Computed values

DFT-r2SCAN predicts that B-substituted SiGe (F-43m, Si-site dopant fraction 6.25%, dopant concentration 1.5×10²¹ cm⁻³) (ordered alloy, periodic array of neutral dopants, at the undoped r2SCAN lattice, site symmetry -43m) (remark: not checked against measurements) has an average first-shell distance around boron of 2.155 angstrom, a deviation of the boron position from the ideal site of 0.00 angstrom and an avg. NN bond length of the replaced host atom (undoped) of 2.402 angstrom.

DFT-r2SCAN predicts that 4H-SiC (P63mc) with B on 1.56% of the Si sites (7.6×10²⁰ cm⁻³) (periodic array of neutral dopants, site beside 4 C (hexagonal), at the undoped r2SCAN lattice, site symmetry 3m) (remark: not checked against measurements; another form is close in energy, and other methods may prefer it) has an average first-shell distance around boron of 1.769 angstrom, a shortest distance from B to an atom in its first coordination shell of 1.769 angstrom, a maximum B–ligand bond length of 1.771 angstrom, a deviation of the boron position from the ideal site of 0.00 angstrom, an avg. NN bond length of the replaced host atom (undoped) of 1.888 angstrom and a mean normal strain (εxx + εyy + εzz)/3 on freeing the cell of -0.158 %.

DFT-r2SCAN predicts that heavily doped SiGe (F-43m) with 0.926% substitution of Si by B ([B] = 2.2×10²⁰ cm⁻³) (ordered alloy, periodic array of neutral dopants, at the undoped r2SCAN lattice, site symmetry -43m) (remark: not checked against measurements) has an average first-shell distance around boron of 2.146 angstrom, a deviation of the boron position from the ideal site of 0.00 angstrom and an avg. NN bond length of the replaced host atom (undoped) of 2.402 angstrom.

DFT-r2SCAN gives crystalline InGaZnO4 (R3m) at a substitutional B doping level of 3.1×10²¹/cm³ (Ga-site fraction 25%) (crystal with Ga and Zn in separate layers, periodic array of neutral dopants, at the undoped r2SCAN lattice, site symmetry 3m) (remark: not checked against measurements) an average first-shell distance around boron of 1.866 angstrom, a shortest distance from B to an atom in its first coordination shell of 1.465 angstrom, a maximum B–ligand bond length of 3.177 angstrom, a deviation of the boron position from the ideal site of 0.34 angstrom, an avg. NN bond length of the replaced host atom (undoped) of 1.932 angstrom and a mean normal strain (εxx + εyy + εzz)/3 on freeing the cell of -0.779 %.

DFT-r2SCAN predicts that SiC (polytype 4H, P63mc) with 7.6×10²⁰ cm⁻³ of B impurities at 1.56% occupancy of the C sublattice (periodic array of neutral dopants, site beside 4 Si (quasi-cubic), at the undoped r2SCAN lattice, site symmetry 3m) (remark: not checked against measurements; another form is close in energy, and other methods may prefer it) has an average first-shell distance around boron of 1.929 angstrom, a shortest distance from B to an atom in its first coordination shell of 1.917 angstrom, a maximum B–ligand bond length of 1.933 angstrom, a deviation of the boron position from the ideal site of 0.01 angstrom, an avg. NN bond length of the replaced host atom (undoped) of 1.887 angstrom and a mean normal strain (εxx + εyy + εzz)/3 on freeing the cell of 0.122 %.

DFT-r2SCAN gives ZnO (space group P63mc) doped with 1.2×10²¹ cm⁻³ B (2.78% of the Zn sublattice) (periodic array of neutral dopants, at the undoped r2SCAN lattice, site symmetry 3m) (remark: not checked against measurements) an average first-shell distance around boron of 1.534 angstrom, a shortest distance from B to an atom in its first coordination shell of 1.526 angstrom, a maximum B–ligand bond length of 1.537 angstrom, a deviation of the boron position from the ideal site of 0.02 angstrom and an avg. NN bond length of the replaced host atom (undoped) of 1.973 angstrom.

DFT-r2SCAN predicts that Si3Ge:B (P-4m2, 12.5% of Ge sites, [B] = 1.5×10²¹ cm⁻³) (ordered alloy, periodic array of neutral dopants, at the undoped r2SCAN lattice, site symmetry -42m) (remark: not checked against measurements) has an average first-shell distance around boron of 2.095 angstrom, a deviation of the boron position from the ideal site of 0.00 angstrom and an avg. NN bond length of the replaced host atom (undoped) of 2.396 angstrom.

DFT-r2SCAN predicts that Si3Ge (P-4m2) with B on 6.25% of the Ge sites (7.5×10²⁰ cm⁻³) (ordered alloy, periodic array of neutral dopants, at the undoped r2SCAN lattice, site symmetry -42m) (remark: not checked against measurements) has an average first-shell distance around boron of 2.091 angstrom, a deviation of the boron position from the ideal site of 0.00 angstrom and an avg. NN bond length of the replaced host atom (undoped) of 2.396 angstrom.